Formula	Symmetry	Case	Theory	Remark	γ_surf [J/m2]
rock-salt ScN	#225	(001) facet, 13.6 Å thin film	r²SCAN	doubtful: it includes the strain energy of another functional's geometry	1.37